{"compound": "(110)-oriented NbCu₂Zn₃ surface", "space_group": "P4/mmm, no. 123", "system": "8.0 Å thick film", "method": "HSE06", "work function [eV]": 4.3}
{"compound": "(10-10)-oriented Nb₂Co₃Al surface", "space_group": "P6₃/mmc, no. 194", "system": "4.2 Å thick film", "method": "r2SCAN", "calculated band gap [eV]": 0.0}